| crystal | system | theory | remark | In 3d binding energy relative to the average for indium in the defect-free film [eV] |
|---|---|---|---|---|
| InGaZnO₄ with an amorphous structure | In atom (with a share of the trapped electrons; neighbours O at 2.09, 2.10, 2.23 and 2.37 Å; nearest metal In at 2.81 Å; 1.96 Å from the defect) at an O vacancy (charge 0; the missing O was bonded to 2 In and 1 Zn; nearest metals In at 1.7 Å, In at 2.0 Å, Zn at 2.6 Å, Ga at 3.4 Å and Ga at 3.7 Å) | HSE06 ΔSCF on r2SCAN geometries | not checked against measurements; a learned potential made the glass | -0.38 |